DFT results

CsW3Br3Cl4 (space group P-31c, no. 163) / r2SCAN+U+rVV10 / energy above hull (E_hull): 239 meV atom⁻¹ / mass per unit volume: 5.51 g/cm^3